Computed values

Crystal & System & Method & Remark & Result \\
\hline
H–Si(110) (one Si–H bond per top-layer atom) & surface Si atom (bonded to 3 Si, and to Si of the adsorbate; 0.2 Å above the adsorbate-free surface's top heavy atom) beside the adsorbed product of the step Si-H* + SiMe3(NMe2) → Si-SiMe3* + HNMe2, adsorbate coverage of 0.80 per nm² & HSE06 ΔSCF on r2SCAN+rVV10 geometries & its lab check passed, but had no case like this; the product may have lower forms & Si 2p3/2 core-electron binding energy (CEBE) from the adsorbate-free substrate's vacuum level on a scale anchored to one measured line 103.97 eV; Si 2p3/2 binding energy shift relative to the substrate peak 0.01 eV \\
dehydrated amorphous SiO2 surface exposing strained silicon atoms and bearing 1.4 free OH groups per square nanometer & surface Si atom (bonded to 4 O, and to N of the adsorbate; 1.5 Å below the adsorbate-free surface's top heavy atom) beside intact adsorbed BuNH2, adsorbate coverage of 0.69 per nm² & r2SCAN ΔSCF on r2SCAN+rVV10 geometries & its lab check passed, but had no case like this; one small patch, and a learned potential made the glass; the surface is metastable, as it has a lower form & Si 2p3/2 core-electron binding energy (CEBE) from the adsorbate-free substrate's vacuum level on a scale anchored to one measured line 109.22 eV; Si 2p3/2 binding energy shift relative to the substrate peak 0.41 eV; ΔBE_initial(Si 2p3/2) vs. substrate peak 0.67 eV; final-state (screening) contribution to the Si 2p3/2 binding energy shift from the substrate line -0.26 eV \\